DFT results

At the MS-PBEl level, the neutral point defect C_i in Ca3Ag2Al7 (R-3m) (48 atoms per supercell, pure elements as reference) (remark: doubtful: it includes the strain energy of another functional's geometry) shows a defect formation enthalpy ΔH_f of 1.86 eV.

At the r2SCAN+D3(BJ)-ATM level, a neutral Ga vacancy (site 3 of 3) in Mg6InGa5 (C2/m) (24-atom cell) shows a DOS within ~0.4 eV of E_F of 0.348 states/eV per atom.

According to r²SCAN, Cu2HfAs2 (P-3m1) has an a-axis lattice constant of 3.921 angstrom, a length of lattice vector c of 6.351 angstrom, a theoretical density of 8.944 g/cc, an average nearest-neighbor distance ⟨d_NN⟩ of 2.470 angstrom and an average distance d_avg from Hf to the 6 nearest atoms of 2.737 angstrom.

According to PET-MAD-S 1.6 (machine-learned potential), NaLi3Ca4Tl4Sn4 (P-43m) has a cell volume per atom of 25.7 Å³/atom.

According to HSE06, the neutral point defect V_Mn in RaMn2O3 (C2/m) (supercell size: 36 atoms) has a computed largest gap near E_F of 2.513 eV, a computed energy of the lowest unoccupied state relative to the highest occupied state of 2.513 eV, a total magnetic moment per cell of 3 μ_B and a maximum atom-resolved spin moment of 4.264 μ_B.

At the PBEsol level, Ir3Co (Imm2) shows a DOS within ~0.2 eV of E_F of 1.130 states/eV per atom, an avg. Fermi velocity v_F of 3.517 10⁵ m/s, a spin polarisation near the Fermi level of 5.75 % and a maximum atom-resolved spin moment of 1.772 μ_B.

According to PBEsol, Mg2ScSn3 (Cmmm) (remark: without LO-TO splitting) has a maximum zone-center phonon frequency (no LO-TO splitting) of 215 1/cm.

According to vdW-DF-cx, a two-dimensional (2D) nanosheet of Pd2Te2SeS has a DOS within ~0.4 eV of E_F of 0.454 states/eV per atom.